Computed values

compound  functional  length of the newly formed Si–S bond in the first product [Å]  Mayer bond order (MBO) of the newly formed Si–S bond in the first product  net atomic charge of Si in the first product by Hirshfeld partitioning [e]  d(H–Br) of the new bond in the second product [Å]  MBO of the newly formed H–Br bond in product 2
gas-phase reaction SiBr4 + CH3SH → SiBr3SCH3 + HBr  ωB97X-D3(BJ)  2.09  1.27  0.25  1.42  0.99